## Zr4Ir2Co in #166, (0001) plane strained biaxially by -2%
PET-OMat-S (machine-learned potential) results
ΔE vs. the undeformed cell: 6.984 meV atom⁻¹
average in-plane stress (σxx + σyy)/2 (tensile > 0): -2.939 GPa

## C8H6N2O2Se4 in P-1, -0.8% biaxial strain in the (100) plane
mTASK results
calculated smallest valence-to-conduction band gap at the same k-point: 1.310 eV

## ordered Hg0.2Zn0.8S0.6Se0.4 in #44
DFT-PBEsol results
Hill shear modulus: 27.04 GPa
VRH-averaged elastic modulus E: 71.78 GPa
Voigt-Reuss-Hill Poisson ratio ν_VRH: 0.327
longitudinal sound velocity vl (polycrystalline): 4.370 km s⁻¹
aggregate shear-wave velocity VS: 2.213 km s⁻¹

## infinite-layer LaNiO2, under 15 GPa
OFR2 results
density of states within about 0.2 eV of the Fermi energy: 0.261 states/eV per atom
Fermi velocity averaged over the Fermi surface: 4.502 10⁵ m/s
spin polarisation of the electronic states near the Fermi level: -14.09 %
largest atomic spin magnetic moment: 0.605 μ_B

## InAl5As3P3 in #156, under 3 GPa
PBEsol+D3(BJ) results
calculated smallest valence-to-conduction band gap at the same k-point: 1.345 eV

## Na2Se5 in #12, +2.25% shear deformation between [001] and [010]
MN15-L results
median of the energy distribution of optical transitions: 3.233 eV

## WSn2 in #70
SevenNet-0 (machine-learned potential) results
bulk modulus B0: 123 GPa

## Y2Ru3RhB4C2 in #21, lattice fixed to that of Y2Co3RhB4C2
DFT-r2SCAN results
calculated energy band gap: 0.0 eV

## Cu3InS6 in #65
MACE-MPA-0 (machine-learned potential) results
remark: doubtful: it relaxed to a cell whose proportions differ from the given one's by over 8%; without LO-TO splitting
highest optical phonon frequency at Γ: 402 cm^-1

## ordered Ga0.5Al0.5P in #156, (0001) plane strained biaxially by +2%
DFT-PBEsol results
ε⊥ (normal to the (0001) plane): -0.866 %

## W2MoGe2Si4 in #42
DFT-PBEsol results
calculated energy band gap: 0.0 eV

## YSc2In2N5 in C2/m
LAK results
remark: doubtful: it includes the strain energy of another functional's geometry
total energy with respect to the Imm2-ordered phase: -5.704 meV atom⁻¹